Simulation summary

According to DFT-PBE, CdZnNb2O7 in C2 has an average nearest-neighbor distance around Nb (CN = 4) of 1.885 Å.